Calculated properties

mTASK run on Lu3O4I (P4/mmm) finished: directionally averaged hole effective mass (harmonic mean) = 1.145 m0
optB88-vdW run on Sn3STe2 (Cm) finished: directionally averaged hole effective mass (harmonic mean) = 0.122 m0
r2SCAN+rVV10 run on C4Cl3CoO4Ge (R3), pressurized to 0.5 GPa (remark: doubtful) finished: directionally averaged hole effective mass (harmonic mean) = 8.277 m0
TPSS run on Ca2NCl (R-3m) (remark: doubtful) finished: directionally averaged hole effective mass (harmonic mean) = 2.437 m0
r2SCAN+rVV10 run on PtSi2O4 (P21/c), ε_[100] = -3%, uniaxial (remark: doubtful) finished: directionally averaged hole effective mass (harmonic mean) = 0.921 m0
r2SCAN run on MgCd2ZnTe4 (R3m), -2.25% equibiaxial strain in (0001), other strain components zero finished: directionally averaged hole effective mass (harmonic mean) = 0.340 m0, energy relative to the unstrained structure = 11.13 meV atom⁻¹, mean biaxial stress (tension positive) = -2.368 GPa
PBEsol run on Rb2TeSeS4 (P1), ε_[001] = +2.4%, uniaxial (remark: doubtful) finished: directionally averaged hole effective mass (harmonic mean) = 1.068 m0
PBEsol run on PbLaBiZrO6 (R3) (remark: doubtful) finished: directionally averaged hole effective mass (harmonic mean) = 2.743 m0